Calculated properties

Within PBEsol+DMFT, Mn2CrGeS6 in R3 is found to have a highest long-lived on-site d-electron moment in the paramagnetic (PM) phase of 3.780 Bohr magnetons and a largest unscreened (instantaneous) d-shell local moment of 3.931 Bohr magnetons.

RhSb3Se3S5 in Cm was studied in PBEsol+DMFT, where its highest long-lived on-site d-electron moment in the paramagnetic (PM) phase equals 0.043 Bohr magnetons, its largest unscreened (instantaneous) d-shell local moment equals 1.206 Bohr magnetons and its mass enhancement m*/m equals 1.008.

Within PBEsol+DMFT, Rh5Ni3 in I-4m2 (lattice parameters set to Co5Ni3 values) is found to have a highest long-lived on-site d-electron moment in the paramagnetic (PM) phase of 0.174 Bohr magnetons, a largest unscreened (instantaneous) d-shell local moment of 1.258 Bohr magnetons and a mass enhancement m*/m of 1.363.

CoNi3Se4 in P-43m (-1% equibiaxial strain in (110)) was studied in PBEsol+DMFT, where its highest long-lived on-site d-electron moment in the paramagnetic (PM) phase equals 0.503 Bohr magnetons, its largest unscreened (instantaneous) d-shell local moment equals 1.572 Bohr magnetons and its mass enhancement m*/m equals 1.484.

VAu2 in Immm was studied in PBEsol+DMFT (remark: not the ground state), where its highest long-lived on-site d-electron moment in the paramagnetic (PM) phase equals 2.249 Bohr magnetons and its largest unscreened (instantaneous) d-shell local moment equals 2.757 Bohr magnetons.

Within PBEsol+DMFT, Fe9Al2Si in P-3m1 is found to have a highest long-lived on-site d-electron moment in the paramagnetic (PM) phase of 1.461 Bohr magnetons, a largest unscreened (instantaneous) d-shell local moment of 2.160 Bohr magnetons and a mass enhancement m*/m of 3.573.

Co4PdPt3 in Cm was studied in PBEsol+DMFT, where its highest long-lived on-site d-electron moment in the paramagnetic (PM) phase equals 1.415 Bohr magnetons, its largest unscreened (instantaneous) d-shell local moment equals 1.834 Bohr magnetons and its mass enhancement m*/m equals 2.962.

Fe2Au3Ge in P63/mmc was studied in PBEsol+DMFT, where its highest long-lived on-site d-electron moment in the paramagnetic (PM) phase equals 2.864 Bohr magnetons and its largest unscreened (instantaneous) d-shell local moment equals 2.925 Bohr magnetons.

VSn2PtTe8 in P3m1 was studied in PBEsol+DMFT, where its highest long-lived on-site d-electron moment in the paramagnetic (PM) phase equals 2.351 Bohr magnetons and its largest unscreened (instantaneous) d-shell local moment equals 2.745 Bohr magnetons.

CaSb2RuO6 in R3 (uniaxial strain ∥ [0001]: -3%) was studied in PBEsol+DMFT, where its highest long-lived on-site d-electron moment in the paramagnetic (PM) phase equals 1.703 Bohr magnetons and its largest unscreened (instantaneous) d-shell local moment equals 2.037 Bohr magnetons.

V2FeCo3 in C2 (+3% equibiaxial strain in (001)) was studied in PBEsol+DMFT, where its highest long-lived on-site d-electron moment in the paramagnetic (PM) phase equals 1.360 Bohr magnetons, its largest unscreened (instantaneous) d-shell local moment equals 2.147 Bohr magnetons and its mass enhancement m*/m equals 2.087.

Ba2CuO2F2 in I4/mmm (external pressure of 4 GPa) was studied in PBEsol+DMFT, where its highest long-lived on-site d-electron moment in the paramagnetic (PM) phase equals 0.767 Bohr magnetons and its largest unscreened (instantaneous) d-shell local moment equals 0.905 Bohr magnetons.